First-principles data

monoclinic (P21/c) Hf0.5Zr0.5O2 where La and Al occupy 6.25% and 6.25% of the cation sites and compensating vacancies occupy 3.12% of the O sites, unstressed, disorder represented by a single Hf14Zr14La2Al2O62 quasirandom cell / DFT-HSE06 / mean static dielectric constant at fixed strain: 19.7 / ε_min^S (static, smallest principal value): 17.4 / intermediate principal component of the static permittivity tensor (clamped): 19.2 / maximum principal static dielectric constant, strain-clamped: 22.4
barium-doped ZrO2 in the polar Pca2_1 phase, Ba on 6.25% of cation sites with compensating V_O on 3.12% of O sites, (001) film, biaxial strain ε = -2%, one quasi-random cation arrangement in a Zr30Ba2O62 cell / DFT-r2SCAN (remark: not checked against measurements) / mean static dielectric constant at fixed strain: 24.7 / out-of-plane static relative permittivity of the film, strain-clamped: 29.0 / ε∞ (mean): 4.98 / clamped static relative permittivity along a (long axis): 21.4 / low-frequency dielectric constant along [010], clamped cell: 23.9 / static relative permittivity εr along the polar c-axis at constant strain: 29.0
t-ZrO2:La (P42/nmc) with 6.25% La on the cation sublattice and 1.56% charge-compensating V_O on the O sublattice, film constrained in plane to the (001) net of the polar phase, biaxially strained by -2%, own lowest-energy orientation, alloy modeled by one Zr30La2O63 SQS / DFT (LDA) (remark: the same calculation in r2SCAN+rVV10 missed its lab check; functionals disagree widely) / mean static dielectric constant at fixed strain: 39.7 / out-of-plane static dielectric constant at fixed strain, with the fourfold axis along the film normal: 22.0 / ε_min^S (static, smallest principal value): 21.9 / intermediate principal component of the static permittivity tensor (clamped): 43.4 / maximum principal static dielectric constant, strain-clamped: 53.9
tetragonal (P42/nmc) HfO2 with Al on 6.25% of the cation sites, compensating vacancies on 1.56% of the O sites and uncompensated vacancies on 3.12% of the O sites, stress-free, one quasi-random Hf30Al2O61 cell / DFT-r2SCAN (remark: the same calculation in r2SCAN+rVV10 missed its lab check; the tetragonal cell is distorted, and is tetragonal only on average) / mean static dielectric constant at fixed strain: 26.8 / ε_min^S (static, smallest principal value): 20.7 / intermediate principal component of the static permittivity tensor (clamped): 28.7 / maximum principal static dielectric constant, strain-clamped: 31.0
perovskite CaTiO3 with 1 Sc for Ti and 1 Nb for Ti in 8 formula units, lowest arrangement found, stress-free, space group P1, pseudocubic axes a ≤ b ≤ c, single domain at 0 K and fixed strain / r2SCAN+rVV10 with PBEsol's Born charges and ε∞ (remark: this method missed its lab check; a very soft mode makes the permittivity uncertain along one axis; the cell is polar, so this may be a frozen ferroelectric's response; r2SCAN+rVV10 overestimates undoped CaTiO3's permittivity) / directionally averaged static relative permittivity εr: 255 / εs along a: 321 / zero-frequency dielectric constant for E ∥ b: 320 / static permittivity εc: 122
C-doped m-ZrO2 (P21/c), 12.5 cat% C, unstressed, disorder represented by a single Zr28C4O64 quasirandom cell / DFT-r2SCAN / mean static dielectric constant at fixed strain: 17.2 / ε_min^S (static, smallest principal value): 16.1 / intermediate principal component of the static permittivity tensor (clamped): 16.9 / maximum principal static dielectric constant, strain-clamped: 18.5
C-doped m-Hf0.5Zr0.5O2 (P21/c), 12.5 cat% C, unstressed, disorder represented by a single Hf14Zr14C4O64 quasirandom cell / DFT-HSE06 / mean static dielectric constant at fixed strain: 15.6 / ε_min^S (static, smallest principal value): 14.5 / intermediate principal component of the static permittivity tensor (clamped): 15.5 / maximum principal static dielectric constant, strain-clamped: 16.9
monoclinic (P21/c) Hf0.5Zr0.5O2 with La on 6.25% of the cation sites and compensating vacancies on 1.56% of the O sites, clamped to the polar phase's (001) plane at +1% biaxial strain, in its own lowest orientation, one quasi-random Hf15Zr15La2O63 cell / r2SCAN+rVV10 (remark: not checked against measurements) / mean static dielectric constant at fixed strain: 19.9 / out-of-plane static permittivity at fixed strain, long axis along the film normal and twofold axis in plane: 16.8 / ε∞ (mean): 4.74 / ε_min^S (static, smallest principal value): 16.4 / intermediate principal component of the static permittivity tensor (clamped): 21.5 / maximum principal static dielectric constant, strain-clamped: 21.9
tetragonal (P42/nmc) ZrO2 with Lu on 6.25% of the cation sites and Ta on 6.25% of the cation sites, stress-free, one quasi-random Zr28Lu2Ta2O64 cell / DFT-PBEsol (remark: the same calculation in r2SCAN+rVV10 missed its lab check) / mean static dielectric constant at fixed strain: 58.1 / ε_min^S (static, smallest principal value): 21.7 / intermediate principal component of the static permittivity tensor (clamped): 63.5 / maximum principal static dielectric constant, strain-clamped: 89.1
monoclinic (P21/c) HfO2 with Gd on 12.5% of the cation sites, Ge on 6.25% of the cation sites and compensating vacancies on 3.12% of the O sites, stress-free, one quasi-random Hf26Gd4Ge2O62 cell / DFT-HSE06 (remark: a more distorted form of the stress-free monoclinic phase is lower) / mean static dielectric constant at fixed strain: 17.3 / ε_min^S (static, smallest principal value): 15.0 / intermediate principal component of the static permittivity tensor (clamped): 17.6 / maximum principal static dielectric constant, strain-clamped: 19.2
polar o-HfO2 co-doped with cation-site Nb (6.25%) and anion-site N (3.12%), unstressed, disorder represented by a single Hf30Nb2O62N2 quasirandom cell / DFT-PBEsol / mean static dielectric constant at fixed strain: 23.6 / clamped static relative permittivity along a (long axis): 20.6 / low-frequency dielectric constant along [010], clamped cell: 26.1 / static relative permittivity εr along the polar c-axis at constant strain: 24.2
zinc-doped HfO2 in the polar Pca2_1 phase, Zn on 9.38% of cation sites with compensating V_O on 4.69% of O sites, unstressed, disorder represented by a single Hf29Zn3O61 quasirandom cell / DFT (LDA) / mean static dielectric constant at fixed strain: 22.5 / clamped static relative permittivity along a (long axis): 19.6 / low-frequency dielectric constant along [010], clamped cell: 23.6 / static relative permittivity εr along the polar c-axis at constant strain: 24.3
P42/nmc-phase HfO2 with 12.5% La and 6.25% Ge cation substitution, compensated by vacancies on 3.12% of the O sites, unstressed, disorder represented by a single Hf26La4Ge2O62 quasirandom cell / DFT-PBEsol (remark: the same calculation in r2SCAN+rVV10 missed its lab check; the tetragonal cell is distorted, and is tetragonal only on average) / mean static dielectric constant at fixed strain: 28.8 / ε_min^S (static, smallest principal value): 24.1 / intermediate principal component of the static permittivity tensor (clamped): 27.1 / maximum principal static dielectric constant, strain-clamped: 35.2
Ce-doped m-Hf0.5Zr0.5O2 (P21/c), 9.38 cat% Ce, unstressed, disorder represented by a single Zr15Hf14Ce3O64 quasirandom cell / r2SCAN+rVV10 / mean static dielectric constant at fixed strain: 19.9 / ε_min^S (static, smallest principal value): 16.7 / intermediate principal component of the static permittivity tensor (clamped): 20.6 / maximum principal static dielectric constant, strain-clamped: 22.4
Mg-doped anatase TiO2 with 1 Mg substituting for Ti and 1 oxygen vacancy per 8 formula units, lowest-energy config. found, zero-stress cell, s.g. Cm, ideal-anatase axes a ≤ b, monodomain, const. strain, 0 K / DFT-PBEsol (remark: the same calculation in r2SCAN+rVV10 missed its lab check; the anatase cell is probably only metastable; the cell is polar, so this may be a frozen ferroelectric's response) / directionally averaged static relative permittivity εr: 37.5 / εs along a: 44.4 / zero-frequency dielectric constant for E ∥ b: 46.4 / static permittivity εc: 21.7
tetragonal (P42/nmc) ZrO2 with uncompensated vacancies on 3.12% of the O sites, clamped to the polar phase's (111) plane at 0% biaxial strain, in its own lowest orientation, Zr32O62 cell / r2SCAN+rVV10 (remark: this method missed its lab check) / mean static dielectric constant at fixed strain: 48.0 / static κ normal to the film at fixed strain, fourfold axis about 55° off the film normal: 50.6 / ε_min^S (static, smallest principal value): 18.5 / intermediate principal component of the static permittivity tensor (clamped): 57.6 / maximum principal static dielectric constant, strain-clamped: 67.8